Sn₃Bi₂Se₆ (P3̄1m, #162) | PBEsol | D(E) averaged from about 0.4 eV below to about 0.4 eV above E_F 0.156 states/eV per atom | modulus of rigidity (Hill average) 18.79 GPa | VRH-averaged elastic modulus E 48.83 GPa | elastic stiffness coefficient c11 53.69 GPa | elastic stiffness coefficient c12 26.47 GPa | elastic stiffness coefficient c13 33.47 GPa
CaY2Ag2Au (I4mm) | optB88-vdW | D(E) averaged from about 0.4 eV below to about 0.4 eV above E_F 0.690 states/eV per atom
CuPb₂As₃ (Cc, #9) | r²SCAN | D(E) averaged from about 0.4 eV below to about 0.4 eV above E_F 0.217 states/eV per atom
RuGa₂ (P4/mmm, #123) | HISS | D(E) averaged from about 0.4 eV below to about 0.4 eV above E_F 0.273 states/eV per atom | maximum zone-centre vibrational frequency of the computational cell 328.6 cm^-1
ScZrRuCo (P4mm, #99) | AM05 | D(E) averaged from about 0.4 eV below to about 0.4 eV above E_F 0.490 states/eV per atom
Ga₆N₂P₃As (P3m1, #156), (0001) plane strained biaxially by +3%, remaining dimensions unchanged | LDA | D(E) averaged from about 0.4 eV below to about 0.4 eV above E_F 0.066 states/eV per atom | strain-induced change in total energy 21.26 meV/atom | ⟨σ_∥⟩ (tension positive) 6.197 GPa
Hf₂Sb (Fmmm, #69) | SCAN | D(E) averaged from about 0.4 eV below to about 0.4 eV above E_F 0.606 states/eV per atom
Ta₂WB₆ (R3̄m, #166) | HSE06 | D(E) averaged from about 0.4 eV below to about 0.4 eV above E_F 0.290 states/eV per atom | modulus of rigidity (Hill average) 201.6 GPa | VRH-averaged elastic modulus E 498.9 GPa | maximum zone-centre vibrational frequency of the computational cell 883.1 cm^-1 | ν_VRH 0.238 | speed of sound (longitudinal, polycrystalline) 6.830 km s⁻¹
LaCdSi (Cmcm, #63) | r²SCAN | D(E) averaged from about 0.4 eV below to about 0.4 eV above E_F 0.594 states/eV per atom
LiScPt (P21/m) | HSE06 | D(E) averaged from about 0.4 eV below to about 0.4 eV above E_F 0.467 states/eV per atom | maximum zone-centre vibrational frequency of the computational cell 494.7 cm^-1
WGe₅C₆ (C222, #21), under an applied pressure of 6 GPa | AM05 | D(E) averaged from about 0.4 eV below to about 0.4 eV above E_F 0.326 states/eV per atom
YFeB (P4/nmm, #129) | r²SCAN | D(E) averaged from about 0.4 eV below to about 0.4 eV above E_F 0.575 states/eV per atom | spin polarisation near the Fermi level -30.19 % | maximum local spin moment 1.839 μB
Ca₄TeSIBr (P2/m, #10) | LDA (VWN) | D(E) averaged from about 0.4 eV below to about 0.4 eV above E_F 0.526 states/eV per atom
SnC4Si (P1) | r²SCAN (remark: doubtful: the cells may differ in a second way, such as a distortion that only some of them made, so their differences needn't come from the stated change) | D(E) averaged from about 0.4 eV below to about 0.4 eV above E_F 0.149 states/eV per atom
Sc₆NiPd₂Zn₃ (Cmmm, #65) | PBEsol | D(E) averaged from about 0.4 eV below to about 0.4 eV above E_F 0.729 states/eV per atom | modulus of rigidity (Hill average) 44.11 GPa | VRH-averaged elastic modulus E 115.4 GPa | maximum zone-centre vibrational frequency of the computational cell 258.2 cm^-1 | ΔE_mix vs. P4/mmm Sc₂PdZn and P4/mmm Sc₂NiZn 6.256 meV/atom | ν_VRH 0.308
Ta₂NbSi₂ (P4/mbm, #127) | LDA (VWN) | D(E) averaged from about 0.4 eV below to about 0.4 eV above E_F 0.565 states/eV per atom
Ag₃SbO₄ (R3c, #161) | PBEsol | D(E) averaged from about 0.4 eV below to about 0.4 eV above E_F 0.404 states/eV per atom
CaAg₄Au (R3m, #160) | HSE06 | D(E) averaged from about 0.4 eV below to about 0.4 eV above E_F 0.320 states/eV per atom | maximum zone-centre vibrational frequency of the computational cell 224.1 cm^-1 | ΔE_mix vs. F4̄3m CaAu₅ and F4̄3m CaAg₅ -29.63 meV/atom
In4NSb3 (Pmm2) | HSE06 | D(E) averaged from about 0.4 eV below to about 0.4 eV above E_F 0.092 states/eV per atom
La₄Pt₄SbP₃ (Imm2, #44) | r²SCAN | D(E) averaged from about 0.4 eV below to about 0.4 eV above E_F 0.381 states/eV per atom
ZrTi₃P₂Se₄ (Pm, #6) | r2SCAN+D3(BJ) | D(E) averaged from about 0.4 eV below to about 0.4 eV above E_F 0.378 states/eV per atom | maximum zone-centre vibrational frequency of the computational cell 399.4 cm^-1 | ΔE_mix vs. R3̄m Ti₂PSe₂ and R3̄m Zr₂PSe₂ 18.18 meV/atom
BaZnSn (Cmcm, #63) | SOGGA | D(E) averaged from about 0.4 eV below to about 0.4 eV above E_F 0.414 states/eV per atom
MgAlB₄ (P6/mmm, #191), (2,2) superlattice | r²SCAN | D(E) averaged from about 0.4 eV below to about 0.4 eV above E_F 0.109 states/eV per atom
L10 PtMn, -1.6% strain applied along the [001] axis | MVS (remark: doubtful: the run may have ended in a false, metastable or unconverged electronic or spin state) | D(E) averaged from about 0.4 eV below to about 0.4 eV above E_F 0.317 states/eV per atom | maximum local spin moment 4.118 μB [lab value: unstrained PtMn (tetragonal, P4/mmm): ordered moment 4.3 μB (for Mn, 290 K)]
VNi2 (Cmcm) | HSE06 | D(E) averaged from about 0.4 eV below to about 0.4 eV above E_F 0.379 states/eV per atom | spin polarisation near the Fermi level -7.09 % | maximum local spin moment 0.598 μB
Ga (R3̄m, #166), under an applied pressure of 1 GPa | LDA | D(E) averaged from about 0.4 eV below to about 0.4 eV above E_F 0.269 states/eV per atom
Y₃LuGa₃B (Cm, #8) | PBEsol | D(E) averaged from about 0.4 eV below to about 0.4 eV above E_F 0.776 states/eV per atom | modulus of rigidity (Hill average) 49.27 GPa | VRH-averaged elastic modulus E 122.5 GPa | maximum zone-centre vibrational frequency of the computational cell 385.6 cm^-1 | ν_VRH 0.243 | speed of sound (longitudinal, polycrystalline) 4.707 km s⁻¹
Nb₄VCrC₂N₄ (Cm, #8), -3% biaxial strain parallel to (100) | PBEsol | D(E) averaged from about 0.4 eV below to about 0.4 eV above E_F 0.355 states/eV per atom | strain-induced change in total energy 42.95 meV/atom | ⟨σ_∥⟩ (tension positive) -23.90 GPa
Ba2Bi3 (C2/m) | optB86b-vdW | D(E) averaged from about 0.4 eV below to about 0.4 eV above E_F 0.430 states/eV per atom
Pt₅Se₆Te₄ (P3m1, #156), under an applied pressure of 1 GPa | rVV10 | D(E) averaged from about 0.4 eV below to about 0.4 eV above E_F 0.362 states/eV per atom
PdAl₂ (Fm3̄m, #225) | SCAN+rVV10 | D(E) averaged from about 0.4 eV below to about 0.4 eV above E_F 0.385 states/eV per atom
Y2GaSi2 (C2/m) | AM05 | D(E) averaged from about 0.4 eV below to about 0.4 eV above E_F 0.478 states/eV per atom